First-principles data

r2SCAN run on MgZnO2 (Pmc21) with Nb on 6.25% of the Zn sites (1.3×10²¹ cm⁻³), ordered alloy, periodic array of neutral dopants, at the undoped r2SCAN lattice, no spin-orbit coupling (remark: not checked against measurements) finished: penetration of the Fermi level into the conduction band of the impurity-free host with as many electrons in a uniform positive background = 1.101 eV
HSE06 on r2SCAN geometries run on Sb-substituted Si3Ge (P-4m2, 1.04% of Si atoms replaced, dopant density 3.8×10²⁰ cm⁻³), ordered alloy, periodic neutral dopants, site beside 2 Si and 2 Ge, undoped r2SCAN lattice, site symmetry mm2, no SOC (remark: not checked against measurements; another form is close in energy, and other methods may prefer it; the sampled k-points may miss some valleys) finished: Fermi level position above the CBM = 0.301 eV
LAK on r2SCAN geometries run on InGaZnO4 (R3m) with Ge on 4% of the Zn sites (4.9×10²⁰ cm⁻³), crystal with Ga and Zn in separate layers, periodic array of neutral dopants, at the undoped r2SCAN lattice, no spin-orbit coupling (remark: not checked against measurements) finished: penetration of the Fermi level into the conduction band of the impurity-free host with as many electrons in a uniform positive background = 1.109 eV
TASK on r2SCAN geometries run on InN:O (P6₃mc) with [O] = 8.9×10²⁰ cm⁻³ (2.78% of N sites), neutral dopants on a regular lattice, r2SCAN cell of the dopant-free crystal, SOC off (remark: not checked against measurements) finished: penetration of the Fermi level into the conduction band of the impurity-free host with as many electrons in a uniform positive background = 1.546 eV
HSE06 on r2SCAN geometries run on InGaZnO4:Re (R3m, 11.1% substitution on the In site, [Re] = 1.4×10²¹ cm⁻³), Ga and Zn ordered into separate layers, periodic impurities in the neutral charge state, lattice vectors from r2SCAN before doping, SOC off (remark: not checked against measurements) finished: penetration of the Fermi level into the conduction band of the impurity-free host with as many electrons in a uniform positive background = 1.374 eV
LAK on r2SCAN geometries run on AlAs:S (F-43m, [S] = 1.4×10²¹ cm⁻³, 6.25% of the As sublattice), neutral dopants on a regular lattice, r2SCAN cell of the dopant-free crystal, SOC off (remark: not checked against measurements) finished: Fermi level position above the CBM = 0.439 eV
TASK on r2SCAN geometries run on AlAs (F-43m) with Se on 3.12% of the As sites (6.8×10²⁰ cm⁻³), periodic array of neutral dopants, at the undoped r2SCAN lattice, no spin-orbit coupling (remark: not checked against measurements) finished: penetration of the Fermi level into the conduction band of the impurity-free host with as many electrons in a uniform positive background = 0.357 eV
r2SCAN run on Ga-doped MgZnO2 (Pmc2₁), 12.5% Ga_Zn, 2.6×10²¹ cm⁻³, atomically ordered alloy, neutral dopants on a regular lattice, r2SCAN cell of the dopant-free crystal, SOC off (remark: not checked against measurements) finished: Fermi level position above the CBM = 1.555 eV